According to DFT (PBE), Ruddlesden-Popper Sr3Fe2O6 (+2.4% biaxial strain in the (110) plane) has a maximum spin magnetic moment on a single atom of 3.509 μB, a strain energy of 10.48 meV/atom and a mean in-plane stress (negative in compression) of 5.028 GPa. At the hybrid DFT (HSE06) level, rhombohedral Cr2AlNbSe6 (space group No. 146) (+1.5% biaxial strain in the (0001) plane) shows a maximum spin magnetic moment on a single atom of 3.056 μB. According to RPBE, monoclinic Mn2SiWO7 (space group No. 8) has a maximum spin magnetic moment on a single atom of 4.324 μB. At the DFT (PBE) level, tetragonal VTaO4 (space group No. 115) (remark: doubtful) shows a maximum spin magnetic moment on a single atom of 1.519 μB. According to DFT (PBE), tetragonal Ba2VNbO6 (space group No. 123) (remark: doubtful) has a maximum spin magnetic moment on a single atom of 1.350 μB. At the DFT (r2SCAN) level, orthorhombic BaInCoO4 (space group No. 19) shows a maximum spin magnetic moment on a single atom of 2.930 μB. According to PBE+U, YS2VO8 (space group Aem2) has a maximum spin magnetic moment on a single atom of 0.000 μB. At the PBE+U level, Sr6Co2Rh3O15 (space group R32) shows a maximum spin magnetic moment on a single atom of 0.810 μB.